Computed values

According to DFT-r2SCAN, Ca1 O1 [P6_3/mmc] has a static relative permittivity εs entering the polaron model of 8.5 and an average energy of the polar LO modes of 68 meV.